(101)-oriented α-cristobalite SiO2 with a single-silanol surface concentration of 4.9 × 10¹⁴ cm⁻², Si atom (in C5H13O2Si; bonded to 2 O and C, and to O of the surface) of the adsorbed product of the step O-H* + Si(nPr)(OMe)3 → O-Si(nPr)(OMe)2* + MeOH, coverage = 0.61/nm2 by HSE06 ΔSCF on r2SCAN+rVV10 geometries (remark: its lab check passed, but had no case like this; the product may have lower forms) -> Si 2p3/2 XPS peak position on a binding-energy scale zeroed at the adsorbate-free surface's vacuum level and calibrated with one measured line 107.99 eV, Si 2p3/2 relative binding energy (substrate line set to zero) -0.70 eV
hydrogen-passivated Si(100)-2×1 surface with a single H on every dimer atom, surface Si atom (bonded to H and 2 Si, and to O of the adsorbate; level with the adsorbate-free surface's top heavy atom) beside reacted SOCl2 (split into ClOS (on Si) and Cl (on Si)), coverage = 0.85/nm2 by PBEsol ΔSCF on r2SCAN+rVV10 geometries (remark: its lab check passed, but had no case like this; other products may be lower) -> Si 2p3/2 XPS peak position on a binding-energy scale zeroed at the adsorbate-free surface's vacuum level and calibrated with one measured line 104.94 eV, Si 2p3/2 relative binding energy (substrate line set to zero) 0.95 eV